| Crystal | Symmetry | Method | Mean atomic volume [Å^3/atom] |
|---|---|---|---|
| ordered Al₁.₅Ga₀.₅Te₅ | Cm, monoclinic | r2SCAN+rVV10 | 32.8 |